Calculated properties

ordered W0.5Mo0.5SSe (P-6m2) by PET-OMat-S+D3(BJ) (machine-learned potential) -> volume per atom 19 Å^3/atom
Co6 Ge6 Ti1 (P6/mmm), -2.4% biaxial strain in the (11-20) plane by CHGNet 0.3.0 (machine-learned potential) -> volume per atom 13 Å^3/atom
alpha-quartz SiO2 (P3221), +2% uniaxial strain along [0001] by PW91 (remark: doubtful) -> directionally averaged hole effective mass (harmonic mean) 3.620 m₀
rock-salt hafnium mononitride (Fm-3m), -1% uniaxial strain along [001] by GGA-PBE -> calculated E_gap 0.0 eV; vs expt.: unstrained HfN (Fm-3m): band gap 0 eV (a metal, no gap)
Ge1 Li2 Mo1 O6 (R-3), at 2 GPa by GGA-PBEsol (remark: doubtful) -> effective mass of electrons 1.49 m₀
MoCoSi (Amm2) by GGA-PBEsol -> calculated E_gap 0.0 eV
BaSrZrTiO6 (P4/n) by GGA-PBE (remark: doubtful: it includes the strain energy of another functional's geometry) -> formation enthalpy -3.2 eV per atom
Pb4 Pd1 (Ccce) by GGA-PBEsol -> calculated E_gap 0.0 eV
ordered Sn0.25Ge0.125Si0.625 (P-42m) by LDA -> lowest zone-center optical phonon frequency (negative if imaginary) 73.95 cm⁻¹
Se1 Sn1 Te1 Zn1 (R3m) by SevenNet-0 (machine-learned potential) -> K0 40 GPa
ordered Ge0.5Si0.5O2 (Cmmm) by GW (G0W0@PBE) -> calculated minimum direct energy gap 4.938 eV
Ga1 O6 Sc3 (R3), +2% biaxial strain in the (0001) plane, other dimensions held by r²SCAN+rVV10 -> directionally averaged hole effective mass (harmonic mean) 1.231 m₀
B4 Co1 Hf1 Sc2 (C2/m) by GGA-PBE -> formation enthalpy -0.4 eV per atom
Cs3 Nb1 O8 (I-42m) by revTPSS (remark: doubtful: it includes the strain energy of another functional's geometry) -> formation enthalpy -1.4 eV per atom
Ru2 Ta3 (P4/mmm), +1% biaxial strain in the (100) plane, other dimensions held by GGA-PBE -> DOS near EF (about ±0.2 eV) 0.976 states/eV per atom
ordered MoS1.5Se0.5 (P-3m1), +3% biaxial strain in the (0001) plane by PBE+D3(BJ) -> (0001) out-of-plane strain -1.014 %